Crystal	Symmetry	Theory	ε1 at 633 nm	ε″(633 nm)
orthorhombic NiSi	No. 62	DFT (r2SCAN)	7.6	20
AlIr2Ta	No. 123	DFT (r2SCAN)	12	17
AcAlIO6	P312	DFT (r2SCAN)	4.7	0.00
Ag4Bi2Sr	No. 166	DFT (r2SCAN)	6.7	26
Ni	No. 194	DFT (r2SCAN)	-16	25
Ho3Os	No. 62	DFT (r2SCAN)	3.7	21
Nb5MoSb2	P-4m2	DFT (r2SCAN)	5.7	33
CuRh3Zr8	No. 123	DFT (r2SCAN)	-0.61	28
Cu2GaMg2	No. 71	DFT (r2SCAN)	-13	9.4
Al2HfNi4Zr	No. 187	DFT (r2SCAN)	5.6	13
Ca3TaNb3N8	R-3m	DFT (r2SCAN)	8.3	1.2
CrIrTi2	No. 123	DFT (r2SCAN)	7.9	31
AuGe4Pd2	No. 166	DFT (r2SCAN)	-6.4	23
La4PS2Si	No. 10	r2SCAN+rVV10	4.5	5.8
Au7Bi2	No. 166	DFT (r2SCAN)	-8.3	23
Cu2AuAlS4	I-42m	DFT (r2SCAN)	0.01	0.75
Au3La2Si4Zn	No. 115	DFT (r2SCAN)	5.4	19
Al5Ba4CaSn	No. 187	DFT (r2SCAN)	1.0	21
LaPt2ZnGa	I-4m2	DFT (r2SCAN)	-8.1	9.2
Hf2Rh4ScZn	No. 166	DFT (r2SCAN)	2.1	11
CoGaLa2Sn	No. 123	DFT (r2SCAN)	0.96	16
Fe3Ni	No. 123	DFT (r2SCAN)	-1.9	23
Zr2Ni2Zn3	C2/m	DFT (r2SCAN)	-5.1	19
AgHgLi3	No. 15	DFT (r2SCAN)	-14	8.6